r2SCAN meta-GGA gives a (001)-oriented surface of Nb₃WMo₂ intermetallic (space group Imma, no. 74) (20.3 Å thick film) a surface energy of 2.84 J/m².